orthorhombic C6 N9 Pr1 (Cmcm, orthorhombic) was studied in r2SCAN, where its electron effective mass along the c axis equals 1.0 m_e, its me* along b equals 1.2 m_e and its me* along a equals 3.3 m_e. rhombohedral Ge1 O24 P6 Ti4 (R3, rhombohedral) was studied in r2SCAN+U, where its me* (∥ ab) equals 28 m_e. Within r2SCAN+rVV10, orthorhombic Pb2 S4 U1 (Pbam, orthorhombic) is found to have an electron effective mass along the c axis of 2.2 m_e, a me* along b of 2.2 m_e and a me* along a of 5.3 m_e. monoclinic I2 O2 Sr3 (C2/m, monoclinic) was studied in r2SCAN+rVV10, where its me* along b equals 0.50 m_e, its electron effective mass at 3° from the c axis equals 0.51 m_e and its effective electron mass at 3° to the a* axis equals 0.86 m_e. rhombohedral B1 Br12 Sc7 (R-3, rhombohedral) was studied in r2SCAN+rVV10, where its me* (∥ ab) equals 3.0 m_e and its electron effective mass along the c axis equals 1.5 m_e. Cu2MnCl4 (Cmmm) was studied in r2SCAN+U, where its me* along a equals 0.33 m_e, its me* along b equals 0.36 m_e and its electron effective mass along the c axis equals 0.39 m_e. Within r2SCAN+rVV10, RbCaNbS4 (P21/m) is found to have a me* along b of 0.73 m_e, an electron effective mass at 9° from [10−1] of 2.1 m_e and an electron effective mass at 8° from [101] of 4.0 m_e. Within r2SCAN+rVV10, triclinic C₁₃H₁₄N₄O₃S (P-1, triclinic) is found to have an effective electron mass along a direction 4° from [010] of 1.4 m_e, an effective electron mass at 4° to the ab-plane normal of 14 m_e and an effective electron mass at 5° to the a* axis of 22 m_e.